Computed values

monoclinic Cd2PbSeTe2 in Cm, No. 8, +1.5% axial strain along [010] at fixed cross-section
functional: DFT-PBEsol
E_strained − E_unstrained: 1.224 meV atom⁻¹
uniaxial stress σ (positive in tension): 0.734 GPa